[BLYP] Ag3In4Sn [P3m1, no. 156], neutral In antisite on the Sn site (InSn), 32-site supercell (remark: doubtful): density of states within about 0.4 eV of the Fermi level = 0.360 states/eV per atom
[DFT (r2SCAN)] Co2Ga5La [Immm, no. 71]: energy of formation = -0.4 eV/atom
[HISS] Mo3V5 [P4/mmm, no. 123]: calculated band gap = 0.0 eV
[MACE-MPA-0 (machine-learned potential)] Al3Cu4GaY2 [P-4m2, no. 115], substitutional Si on the Ga site (SiGa), 1 out of 4: substitution energy = -0.1 eV